perovskite SrTiO3:Ba (6 Ba_Sr per 8 f.u.), single SQS, relaxed to zero stress
functional: r2SCAN+rVV10
remark: not checked against measurements
total energy relative to the perovskite end members (0.25 SrTiO3 + 0.75 BaTiO3): 14.5 meV per formula unit

Hf0.5Zr0.5O2 (polar orthorhombic Pca2₁) doped with Gd on 6.25% of the cation sublattice and charge-balanced by vacancies on 1.56% of O sites, (111) film, +1% biaxial strain, Hf15Zr15Gd2O63 SQS cell, single domain, axis 1 = long axis, axis 3 ∥ P (fluorite reference)
functional: DFT-LDA
remark: not checked against measurements
elastic stiffness constant C44: 82 GPa
elastic stiffness constant C55: 77 GPa
elastic stiffness constant C66: 113 GPa

γ-TiH [P4_2/mmc]
functional: r2SCAN + Boltzmann transport with electron-phonon scattering
remark: this method missed its lab check on Hall coefficients for a constant mean free path; the lattice has imaginary phonons at 295 K in one or more functionals; so anisotropic that a polycrystal's value can lie far from the mean; may not be converged
normal Hall coefficient at 295 K (low field along a, negative for n-type conduction): 1.18 ×10⁻¹⁰ m³/C
low-field ordinary Hall coeff. (295 K, B ∥ c, n-type negative): 1.84 ×10⁻¹⁰ m³/C
direction-averaged ordinary low-field Hall coefficient R_H at 295 K (negative for electrons): 1.40 ×10⁻¹⁰ m³/C
phonon-limited Hall mobility at 295 K from direction-averaged transport coefficients: 4.5 cm²/(V s)

low-cristobalite SiO2 (101) facet terminated by single silanols at 4.9/nm², surface O atom (bonded to H and Si, and to Ru of the adsorbate; level with the adsorbate-free surface's top heavy atom) beside the adsorbed product of the step O-H* + Ru(EtCp)(dmpd) → O-Ru(EtCp)* + Hdmpd (dmpd = 2,4-dimethylpentadienyl), 0.61 nm⁻² coverage
functional: r2SCAN on r2SCAN+rVV10 geometries
remark: the product may have lower forms
Bader atomic charge q(O) in the electronic ground state: -1.51 e
q_Bader(O) with the core hole (hole charge included): -0.92 e

HNMe2 adsorbed on amorphous HfO2 with 6.7 F per nm², coverage 0.84 per nm², intact
functional: r2SCAN+rVV10
remark: one small patch, and a learned potential made the glass; the surface is metastable, as it has a lower form; a bond of the surface opens
energy cost of deforming the surface to its adsorbed geometry: 0.30 eV
adsorbate distortion energy: 0.06 eV
interaction term of the adsorption energy, with adsorbate and surface in their deformed geometries: -2.15 eV
non-local dispersion part of the adsorption energy: -0.27 eV

(100) silicon with a 2×1 dimer reconstruction and every dimer atom singly H-terminated, etch step H2O2(g) → H2O (near the surface, with no covalent bond to it) + O (on the site's own Si and its neighbour Si), with the surface's Si-Si parted (the first reaction of H2O2 near the Si-O back bond of (*O)(*Si)(*SiH)SiH; O inserted in one of its back bonds), simulation cell of 1.18 nm²
functional: transition-state theory on rev-vdW-DF2//r2SCAN+rVV10
remark: r2SCAN+rVV10 missed its lab check on barriers; another bond may react more easily
log10 of the rate of passage through the TS in s⁻¹ per free site from the gas-phase reactant at 1 Torr and 25 °C: 1.4
log10 of the rate of passage through the TS in s⁻¹ per free site from the gas-phase reactant at 1 Torr and 250 °C: 1.8
log10 of the rate of passage through the TS in s⁻¹ per free site from the gas-phase reactant at 1 Torr and 600 °C: 2.3
log₁₀ of the surface reaction rate constant k (s⁻¹) from the adsorbed state at 25 °C: 7.0
log₁₀ of the surface reaction rate constant k (s⁻¹) from the adsorbed state at 250 °C: 9.3
log₁₀ of the surface reaction rate constant k (s⁻¹) from the adsorbed state at 600 °C: 10.6

one V atom on free-standing monolayer 1H-MoSe2 with two Se vacancies, one in each face and as close as they can be, at the transition state for passing through
functional: r2SCAN+rVV10
energy penalty for distorting the sheet: 4.89 eV

amorphous form of InGaZnO4, O atom (bonded to 3 In and 1 Zn; 3.37 Å from the defect) at an O vacancy (charge +2; the missing O was bonded to 3 In and 1 Ga; nearest metals Ga at 2.1 Å, In at 2.3 Å, In at 2.4 Å, In at 2.5 Å and Zn at 3.1 Å)
functional: r2SCAN meta-GGA
remark: not checked against measurements; a learned potential made the glass; includes a lasting rearrangement of the glass; without the cell's charged background, about 0.2 eV higher per unit of positive charge; with the core hole its sign may differ
O 1s binding energy shift in the initial-state approximation, relative to the O mean in the pristine film: -0.02 eV
initial-state chemical shift of the O 1s XPS binding energy from the same atom's defect-free value: -0.05 eV

orthorhombic La-Rh compound LaRh [Cmcm], after r2SCAN structural relaxation, unit cell with a < c < b
functional: LAK + Boltzmann transport with a constant mean free path
remark: the same calculation in r2SCAN missed its lab check
normal Hall coefficient at 295 K (low field along a, negative for n-type conduction): -6.28 ×10⁻¹⁰ m³/C
initial slope dρ_H/dB of the ordinary Hall resistivity for B ∥ b at 295 K (negative if electron-like): 15.2 ×10⁻¹⁰ m³/C
low-field ordinary Hall coeff. (295 K, B ∥ c, n-type negative): -23.9 ×10⁻¹⁰ m³/C
direction-averaged ordinary low-field Hall coefficient R_H at 295 K (negative for electrons): -4.98 ×10⁻¹⁰ m³/C

isolated system of one neutral oxygen atom and one neutral mercury atom, stationary O atom bombarded by Hg at the stated lab energy, classical treatment, repulsive wall only, lowest state found
functional: scalar-relativistic r2SCAN
remark: not checked against measurements
nuclear stopping cross-section ε_n at an incident energy of 1354 eV: 578 eV Å²
nuclear stopping cross-section ε_n at an incident energy of 4061 eV: 1060 eV Å²
nuclear stopping cross-section ε_n at an incident energy of 13538 eV: 1840 eV Å²
nuclear stopping cross-section ε_n at an incident energy of 40613 eV: 2670 eV Å²

vapor-phase RuO2(OH) splitting into neutral RuO2 and OH fragments
functional: r2SCAN-D4//ωB97X-D3(BJ)
remark: not checked against measurements
0 K bond dissociation energy: 3.78 eV

Ge in place of one Si atom 0.5 Å below the Si/Ti-terminated C54-TiSi2(131) surface, axes a < b < c
functional: RPBE on rescaled rev-vdW-DF2 geometries
remark: the same calculation in rev-vdW-DF2 missed its lab check on pure metals; run without spin, though it may be magnetic
ΔE_sub (Ge from Ge(s), Si to Si(s)): 0.07 eV
segregation energy relative to the equivalent site 4.6 Å below the surface (negative if this site is favored): -0.26 eV

α-Al2O3 (0001), hydroxylated to 15.3 bridging OH per nm², with 1.5 HF adsorbed per nm², surface area of 1.37 nm² per cell
functional: r2SCAN+rVV10
remark: a rebuilt layer, which a real surface needn't reach
mean Bader charge before modification of surface Al bonded to 1 F of the added atoms: 2.60 e
mean net atomic charge (Bader) after modification, surface Al with 1 added F neighbors: 2.60 e
mean d(Al–O) of intact back bonds, pre-modification, surface Al receiving 1 added F: 1.896 Å
avg. Al-O back bond length, modified surface, intact bonds, surface Al with 1 added F: 1.885 Å

Ruddlesden-Popper Sr2HfO4, (001) film at -2% biaxial strain, space group Pbca
functional: r2SCAN+rVV10
remark: not checked against measurements
energy of the strained cell relative to the stress-free cell: 21.5 meV per formula unit
mean in-plane stress σ_∥ (tension positive): -1.3 GPa

β-Si3N4 [P6_3/m], Fe in an interstitial position (Fe_{i}), net magnetization 3 μB (q = -1), 2 μB (q = -2), metastable geometry for q = -2
functional: HISS
remark: such values missed their lab check
vertical optical emission energy, conduction band to defect, charge -1 before capture: 0.22 eV
E_opt (vertical), electron photoionization to the conduction band from charge -2: 1.61 eV
vertical PL energy, valence band hole captured by the defect at q = -2: 5.01 eV
optical ionization energy (vertical) for hole detrapping from charge -1: 6.41 eV

isolated system of one neutral cobalt atom and one neutral rhodium atom, lowest-energy spin-unrestricted solution found
functional: scalar-relativistic r2SCAN
⟨S²⟩ at 0.7 Å: 2.07
⟨S²⟩ at 0.8 Å: 2.13
⟨S²⟩ at 0.9 Å: 2.20
⟨S²⟩ at 1 Å: 2.25
⟨S²⟩ at 1.1 Å: 2.27
⟨S²⟩ at 1.2 Å: 2.24